Q: What does r2SCAN+D3(BJ)-ATM give for the ZrCuAl(10-10) surface in P-62m, #189 (17.0 Å thick film)?
A: The density of states within about 0.2 eV of the Fermi level is 0.644 states/eV per atom.

Q: What does DFT-r2SCAN give for the SrNiCuSi(11-20) surface in R3m, #160 (10.1 Å thick film)?
A: The density of states within about 0.2 eV of the Fermi level is 0.591 states/eV per atom.

Task: estimate the DFT-r2SCAN result for the MnFe4(0001) surface in R-3m, #166 (8.0 Å thick film).
Answer: density of states within about 0.2 eV of the Fermi level 0.983 states/eV per atom, spin polarisation near the Fermi level -72.34 % and largest spin moment on one atom 3.397 μB

Q: What does DFT (LDA) give for the TiCoNiCu(110) surface in P4mm, #99 (8.4 Å thick film)?
A: The density of states within about 0.2 eV of the Fermi level is 0.884 states/eV per atom, the spin polarisation near the Fermi level is -2.49 % and the largest spin moment on one atom is 0.052 μB.

Task: estimate the BEEF-vdW result for LaMnTiGe2 in I-4m2, #119 (remark: doubtful).
Answer: density of states within about 0.2 eV of the Fermi level 0.636 states/eV per atom, spin polarisation near the Fermi level -36.90 % and largest spin moment on one atom 2.517 μB

Q: What does DFT-PBEsol give for the V4InC2Sb(11-20) surface in P-6m2, #187 (7.7 Å thick film)?
A: The density of states within about 0.2 eV of the Fermi level is 0.868 states/eV per atom.

Task: estimate the SG4 result for a two-dimensional structure of Hf3S4Te2 in C2/m, #12 (1-layer-thick film).
Answer: density of states within about 0.2 eV of the Fermi level 0.161 states/eV per atom

Task: estimate the DFT-r2SCAN result for the RhAl3(0001) surface in P63/mmc, #194 (15.5 Å thick film).
Answer: density of states within about 0.2 eV of the Fermi level 0.444 states/eV per atom

Q: What does DFT-r2SCAN give for the Y3ZnGa2(10-10) surface in P-3m1, #164 (8.6 Å thick film)?
A: The density of states within about 0.2 eV of the Fermi level is 0.615 states/eV per atom.

Task: estimate the DFT-PBEsol result for the CrB-type manganese monoboride(001) surface (8.8 Å thick film).
Answer: density of states within about 0.2 eV of the Fermi level 0.475 states/eV per atom, spin polarisation near the Fermi level -2.75 % and largest spin moment on one atom 2.581 μB

Q: What does DFT-HSE06 give for Sr2GaSbP in P21/m, #11?
A: The density of states within about 0.2 eV of the Fermi level is 0.327 states/eV per atom.

Q: What does vdW-DF3-opt2 give for the La5RuTe4(001) surface in I4/m, #87 (6.4 Å thick film)?
A: The density of states within about 0.2 eV of the Fermi level is 0.977 states/eV per atom.

Task: estimate the DFT-HSE06 result for Mn5Fe2Ni3 in P4/mmm (remark: doubtful: the cells may be in different spin or electronic states, so their differences needn't come from the stated change).
Answer: density of states within about 0.2 eV of the Fermi level 0.199 states/eV per atom and spin polarisation near the Fermi level 99.98 %

Q: What does r2SCAN+D3(BJ) give for Rh4Pd in Immm, #71?
A: The density of states within about 0.2 eV of the Fermi level is 1.382 states/eV per atom.

Q: What does DFT-PBEsol give for HfNb3C2N2 in Cm, #8?
A: The density of states within about 0.2 eV of the Fermi level is 0.369 states/eV per atom, the shear modulus (Hill average) is 154.3 GPa, the Young's modulus (Hill average) is 396.6 GPa, the Poisson's ratio (Hill average) is 0.285, the longitudinal speed of sound in a polycrystal is 7.297 km/s and the transverse speed of sound in a polycrystal is 3.998 km/s.

Task: estimate the mBEEF result for the Sc2FePt(110) surface in P4/mmm, #123 (4.5 Å thick film).
Answer: density of states within about 0.2 eV of the Fermi level 0.785 states/eV per atom

Q: What does DFT-PBEsol give for the V3B3C(001) surface in Cmcm, #63 (7.4 Å thick film)?
A: The density of states within about 0.2 eV of the Fermi level is 0.556 states/eV per atom.

Q: What does r2SCAN+rVV10 give for the Ni3Cu(110) surface in P4/mmm, #123 (5.2 Å thick film)?
A: The density of states within about 0.2 eV of the Fermi level is 1.117 states/eV per atom, the spin polarisation near the Fermi level is -72.24 % and the largest spin moment on one atom is 0.862 μB.

Task: estimate the DFT-r2SCAN result for TaNbMoP3 in Cm.
Answer: density of states within about 0.2 eV of the Fermi level 0.380 states/eV per atom

Q: What does HSE03 give for Nb2W in I4/mmm, #139?
A: The density of states within about 0.2 eV of the Fermi level is 0.887 states/eV per atom and the mean Fermi velocity is 5.726 10⁵ m/s.

Q: What does LDA (VWN) give for MoPt4 in I4/mmm?
A: The density of states within about 0.2 eV of the Fermi level is 1.028 states/eV per atom.

Task: estimate the vdW-DF2 result for Co3PdNi2 in P4/mmm, #123.
Answer: density of states within about 0.2 eV of the Fermi level 1.186 states/eV per atom, spin polarisation near the Fermi level -76.44 % and largest spin moment on one atom 1.725 μB

Task: estimate the HISS+SOC result for the (0001) surface of potassium hexachloroniobate(IV) (K2NbCl6) in P-3m1, #164 (11.3 Å thick film).
Answer: density of states within about 0.2 eV of the Fermi level 0.570 states/eV per atom

Task: estimate the DFT-r2SCAN result for the La2NiGa6(311) surface in Fm-3m, #225 (10.6 Å thick film).
Answer: density of states within about 0.2 eV of the Fermi level 0.372 states/eV per atom

Task: estimate the r2SCAN+SOC result for the (110) surface of platinum (Pt) in I4/mmm, #139 (21.3 Å thick film).
Answer: density of states within about 0.2 eV of the Fermi level 1.131 states/eV per atom

Task: estimate the DFT-r2SCAN result for a (001) thin film of ScZrBi (about 8 Å thick, orientation given in the ordered crystal's axes, with lithium in place of the outermost scandium).
Answer: density of states within about 0.2 eV of the Fermi level 1.074 states/eV per atom

Task: estimate the DFT-r2SCAN result for the Sc5Al3(100) surface in I4/mmm, #139 (8.7 Å thick film).
Answer: density of states within about 0.2 eV of the Fermi level 1.184 states/eV per atom

Q: What does DFT-PBEsol give for the Ti6MnP2(10-10) surface in P-62m, #189 (17.6 Å thick film)?
A: The density of states within about 0.2 eV of the Fermi level is 1.041 states/eV per atom, the spin polarisation near the Fermi level is 9.56 % and the largest spin moment on one atom is 0.420 μB.

Task: estimate the vdW-DF result for the MgLaCuZn(110) surface in F-43m, #216 (9.7 Å thick film).
Answer: density of states within about 0.2 eV of the Fermi level 0.612 states/eV per atom

Q: What does DFT-r2SCAN give for the (101) surface of scandium monogermanide (ScGe) in I41/amd, #141 (7.6 Å thick film)?
A: The density of states within about 0.2 eV of the Fermi level is 0.611 states/eV per atom.

Q: What does DFT-PBEsol give for the Sr3Au4Al2(010) surface in C2/m, #12 (9.1 Å thick film)?
A: The density of states within about 0.2 eV of the Fermi level is 0.575 states/eV per atom.

Q: What does WC give for a (110) thin film of Mg8La (~14 Å thick ({100} of the parent cubic lattice), outermost Mg replaced by In)?
A: The density of states within about 0.2 eV of the Fermi level is 0.583 states/eV per atom.